Simulation summary

1. the gas-phase dissociative electron attachment e⁻ + ZnH(NiPr2) → ZnH + NiPr2⁻: PBE0-D3(BJ)//ωB97X-D3(BJ) (remark: not checked against measurements) reaction threshold energy from thermochemistry at 0 K 2.30 eV
2. reaction C2H5* → C2H4* + H* on Si-terminated ZrSi2(021) (axes c < a < b): RPBE//rev-vdW-DF2 reaction barrier measured from the adsorbed reactant 1.75 eV
3. anatase TiO₂ supercell of 8 formula units with 1 Sc and 1 P substituting for Ti, lowest arrangement found, stress-free, space group Cm, the ideal anatase cell's axes a ≤ b: PBEsol (remark: not checked against measurements; the cell is polar, so this may be a frozen ferroelectric's response; includes local shifts around the defects) P_ion (formal charges) 13.1 μC cm⁻²
4. aqueous cleavage of the B-O bond of [B(OH)F2-OSiH3]⁻ (a cluster model of borosilicate glass) by water, 3 further explicit waters, in pure water, dissociative path: PBE0-D3(BJ)/SMD//B3LYP-D4 (remark: this method missed its lab check; the change with temperature is unreliable; rough, as its top isn't a saddle) per-bond log10 TST rate (rate in s⁻¹) in water alone at T = 80 °C -2.8, per-bond log10 TST rate (rate in s⁻¹) in water alone at T = 160 °C -1.3
5. Ru (P6₃/mmc), I2 stacking fault on (0001), in a short supercell: r2SCAN (remark: this method missed its lab check on alloys) fault energy per unit area 663 mJ/m²
6. NO adsorbed on the Al-terminated Al₃Ta(110) surface: rev-vdW-DF2 change in zero-point energy upon adsorption 0.05 eV, ΔΦ_ads at an area of 1.4 nm² per adsorbate 0.34 eV, highest-frequency harmonic mode of the adsorbate 820 1/cm
7. gas-phase electron-impact dissociative ionization e + SF₅Cl → SF₄Cl⁺ + F + 2e: r2SCAN-D4//ωB97X-D3(BJ) (remark: not checked against measurements) reaction threshold energy from thermochemistry at 0 K 13.27 eV
8. aqueous wet-etch step in which two HF together break the Ti-O bond of the TiO₂ model Ti(OH)₃-OTi(OH)₃, 3 further explicit waters, etchant at 1 mol/L, its parts already together, a path on which the metal first binds the new group: ωB97M-V/SMD//B3LYP-D4 (remark: this method missed its lab check; the change with temperature is unreliable; the metal has fewer neighbors than in many solids, so may react far more easily than its film; the metal may hold too few waters; ωB97M-V's barriers on metals are below measured ones; forms with a further bridge, which can be much lower, were left out) free energy of activation ΔG_act (80 °C, max. rise from reactants or any prior minimum) 37.7 kJ/mol, base-10 logarithm of the per-bond Eyring rate in s⁻¹ at 80 °C and a pre-associated etchant concentration of 1 mol L⁻¹ 7.3
9. polar orthorhombic (Pca21) HfO2 with Sn on 18.8% of the cation sites, stress-free, one quasi-random Hf26Sn6O64 cell, uniform polarization reversal with oxygen crossing the cation planes, through Pbcm: HSE06 on r2SCAN+rVV10 geometries calculated band gap (at the transition state) 4.91 eV
10. gas-phase dissociative electron attachment e⁻ + Si(NMe2)(OH) → Si(OH)⁻ + NMe2: B2GP-PLYP-D3(BJ)//ωB97X-D3(BJ) (remark: not checked against measurements) reaction threshold energy from thermochemistry at 0 K 3.67 eV
11. gaseous NbF2, name: niobium difluoride: B2GP-PLYP-D3(BJ)//ωB97X-D3(BJ) (remark: not checked against measurements) vertical IP 8.20 eV, adiabatic IE 8.08 eV, vertical EA 0.95 eV, EA (adiabatic) 1.00 eV, E(neutral) − E(anion) at the anion's equilibrium geometry 1.04 eV
12. MoO2(acac)2 adsorbed on Mo(110) precovered with 24.0 B per nm², 1.75 nm² cell, acac: acetylacetonate: RPBE//rev-vdW-DF2 (remark: the same calculation in rev-vdW-DF2 missed its lab check on clean surfaces; a ligand has nearly left the adsorbed molecule; an adsorbed state may be short-lived; the search may have missed a lower arrangement of the layer; it binds differently on the clean surface) adsorption energy difference from the bare surface (positive if weaker) 1.53 eV